Calculated properties

PrOF (P4/nmm); DFT-HSE06 (remark: doubtful); theoretical band gap 2.77 eV
K2PF5 (I4mm); mBEEF; formation energy from the elements -2.70 eV/atom
O4PbPt (I4_1md), with the lattice vectors of SnPtO4; DFT-r2SCAN; lowest zone-center optical phonon frequency (negative if imaginary) -150.3 cm⁻¹
In3Sn (I4/mmm); DFT-r2SCAN; ρλ product along [001] 7.244 10⁻¹⁶ Ω m²
HfK2Li2Se4 (C2/m); DFT-HSE06; theoretical lowest direct bandgap 1.901 eV
AlB2InP3Sb (Pmm2); PET-MAD-S 1.6 (machine-learned potential); polycrystalline longitudinal elastic wave velocity vl 6.136 km s⁻¹; vt (polycrystal) 3.453 km s⁻¹; Debye temperature (elastic) 433.2 K
ordered Sn0.125Si0.375Ge0.5 (R3m); DFT-HSE06; cell volume per atom 23.1 Å^3/atom
Ge4La2Mn2NiPd (C222); DFT-r2SCAN; cell volume per atom 19.0 Å^3/atom
Ag2NiPd5 (P2/m); DFT-PBEsol; polycrystalline longitudinal elastic wave velocity vl 4.742 km s⁻¹; vt (polycrystal) 2.272 km s⁻¹; Debye temperature (elastic) 311.3 K
Pt2Ti (Immm); PET-MAD-S 1.6 (machine-learned potential); formation energy from the elements -0.95 eV/atom
Ag2Ru5 (I4/mmm); AM05 (remark: doubtful: it includes the strain energy of another functional's geometry); formation energy from the elements 0.24 eV/atom
CsH6IrKRb (F-43m); DFT (LDA); formation energy from the elements -0.49 eV/atom
C3HfY2 (I4/mmm); DFT-r2SCAN; cell volume per atom 14.9 Å^3/atom
CaHg2S5Zn2 (R3m); PET-MAD-S 1.6 (machine-learned potential); formation energy from the elements -0.87 eV/atom
PtRhVW (Pmmm); DFT-r2SCAN; formation energy from the elements -0.37 eV/atom
C4HfSi3 (P-4m2); DFT-r2SCAN; cell volume per atom 11.6 Å^3/atom
TiTaC2 (P-3m1); OFR2; cell volume per atom 10.6 Å^3/atom
Zr2Nb2CoIrSi4 (C222); DFT (LDA); total magnetic moment per atom 0.10 μ_B/atom
Cu3Si2Sr (P6/mmm); DFT-PBEsol; K0 98 GPa
BaPbWO6 (P312); DFT-r2SCAN (remark: doubtful); hole eff. mass (directional harmonic avg.) 4.936 m_0
Au2SnSb (R-3m), +1.5% biaxial strain in the (11-20) plane; DFT (LDA); theoretical band gap 0.00 eV
CuFr5O2Po (P4/mmm); DFT-HSE06; theoretical lowest direct bandgap 1.315 eV
Hg3MgSSe2Te (Cm), -2.4% biaxial strain parallel to (100); DFT-r2SCAN; theoretical lowest direct bandgap 0.408 eV
NbO7Si2Zr (C2); DFT-HSE06 (remark: doubtful: a missing or small moment may come from starting with too little spin, or none); electronic DOS in a window of about ±0.4 eV centered on the Fermi energy 0.242 states/eV per atom
BaMgPdSr (R3m); DFT-PBEsol; lowest zone-center optical phonon frequency (negative if imaginary) 57.41 cm⁻¹; ab-plane electron-phonon resistivity at 300 K 42.65 μΩ-cm; phonon-induced electrical resistivity in the c direction at 300 K 45.46 μΩ-cm; electron-phonon interaction constant lambda 0.249; electron mean free path (EMFP) at 300 K 8.711 nm
Cu2Te2S (C2/m), on the lattice of Ag2Te2S; DFT-HSE06 (remark: doubtful: a control may not isolate what it is meant to, or may not be quite as described); electronic DOS in a window of about ±0.2 eV centered on the Fermi energy 0.361 states/eV per atom
Cd3ZnSe4 (Cm); DFT (LDA); formation energy from the elements -0.55 eV/atom
GaN (P42/mnm); DFT-PBEsol; Debye temperature (elastic) 565.5 K [experiment: GaN (P63mc): Debye temperature 600 K (298 K)]
MoTa3 (Fm-3m); LAK; electronic DOS in a window of about ±0.2 eV centered on the Fermi energy 1.107 states/eV per atom; average band velocity magnitude at EF 5.706 10⁵ m/s
Lu3ScZr2 (P-62m); r²SCAN+SOC; electronic DOS in a window of about ±0.2 eV centered on the Fermi energy 1.359 states/eV per atom
I5In4Rb (I4/m), +0.75% biaxial strain parallel to (001); PBE0+SOC; lowest zone-center optical phonon frequency (negative if imaginary) 18.03 cm⁻¹
ScGa2N3 (Imm2); DFT-PBEsol; ε(0) 11.7